DFT results

Crystal & Space group & System & Functional & Remark & Result \\
\hline
the (032) twin boundary in C54 TiSi2 & - & with a the shortest axis and c the longest & PBEsol + Landauer transport & the same calculation in r2SCAN missed its lab check on pure metals' clean boundaries; its magnetic state is unsure & spin-up resistance-area product 3.55 fΩ m²; spin-down specific resistance 3.55 fΩ m² \\
monoclinic hafnium dioxide & P2$_{1}$/c & point defect B$_{\mathrm{i}}$, net spin 0 μB at charge -1 and 1 μB at charge -2 & DFT-r2SCAN & one charge is never the lowest (negative U); such values missed their lab check & E$_{rel}$ (q = -1, from the q = -2 geometry) 1.44 eV; HR factor, q = -1, starting at the q = -2 geometry 44; effective phonon energy ħΩ in charge state -1, along the -1/-2 configuration coordinate 29 meV; effective phonon energy ħΩ in charge state -2, along the -1/-2 configuration coordinate 31 meV \\